At the PBEsol+SOC level, CaCoMnGe2 (100) (I-4m2, tetragonal) (3.9 Å slab) shows a work function Φ of 3.7 eV.
According to HSE06, LaPd4Sn2 (100) (P42/mnm, tetragonal) (4.0 Å slab) (remark: doubtful: it includes the strain energy of another functional's geometry) has a γ_surf of 1.3 J/m².